DFT (PBEsol) run on MgZnSi2S6 (P1), 1 + 1 superlattice finished: energy of formation = -0.8 eV/atom
DFT (PBE) run on orthorhombic Fe-Co-Ag compound Fe2CoAg (Pmmm) finished: density of states within about 0.4 eV of the Fermi level = 0.827 states/eV per atom, spin polarisation near the Fermi level = -57.71 %, largest spin moment on one atom = 2.694 μB
DFT (PBE) run on SnSb2Te4, sheet (remark: doubtful: it includes the strain energy of another functional's geometry) finished: energy of formation = -0.2 eV/atom
rev-vdW-DF2 run on FeBr2, sheet, two layers, turned 180°, Br over Br finished: work function = 5.4 eV
hybrid DFT (HSE06) run on WTe2, sheet, two layers, parallel, Te over Te (remark: doubtful: the step to a band edge, which was taken from another method's bands, may not hold here) finished: computed band gap = 1.6 eV
LAK run on GaSe (gallium selenide), two-dimensional structure finished: electron affinity = 3.3 eV
DFT-LDA run on Ti2Te2P, two-dimensional structure, bilayer, one layer rotated by 180°, Te directly above P finished: density of states within about 0.2 eV of the Fermi level = 0.475 states/eV per atom
r²SCAN+D3(BJ) run on InTe (indium monotelluride), two-dimensional structure, bilayer, 0° twist, Te at the hollow site (remark: doubtful) finished: electron affinity = 3.9 eV
DFT (PBEsol) run on ScInO3 (P3m1), 1 + 1 superlattice finished: density = 5.892 g/cm³, mean distance to the nearest neighbour = 2.115 Å, lattice constant a = 3.371 Å, lattice constant c = 5.950 Å, mean distance from Sc to its 7 nearest neighbours = 2.240 Å, mean distance from In to its 7 nearest neighbours = 2.298 Å
rVV10 run on tetragonal TiGaAl2As4 (titanium gallium aluminum arsenide) (P-4m2) finished: energy of formation = -0.3 eV/atom
MACE-MPA-0 (machine-learned potential) run on monoclinic ordered W0.5Mo0.5PSb0.5As0.5 (Cm), 1:1 superlattice finished: energy of formation = -0.1 eV/atom
PW91 run on monoclinic PdPtGeSi (Pm), 1:1 superlattice finished: density of states within about 0.4 eV of the Fermi level = 0.280 states/eV per atom